Simulation summary

At the HSE06 on r2SCAN geometries level, the 4H polytype of SiC (P6₃mc) with lead substituted for 2.78% of its silicon atoms (1.3×10²¹ dopants per cm³) (periodic array of neutral dopants, site beside 4 C (hexagonal), at the undoped r2SCAN lattice, site symmetry 3m, no spin-orbit coupling) (remark: not checked against measurements; another form is close in energy, and other methods may prefer it) shows a host-band free-carrier count per dopant of 0.00 and a calculated Eg between filled and empty bands (doped supercell, sampled k-points) of 3.056 eV.
According to HSE06+D3(BJ), V_O + S near the interface of amorphous SiO2 on single-layer MoS2 (1.8 Å into the amorphous SiO2 from interface 1) (remark: one site in one model; includes a wider rearrangement of the stack; not checked against measurements) has a binding energy of S relative to the free atom (positive = bound), Fermi energy at the valence band edge of monolayer MoS2 of 4.75 eV.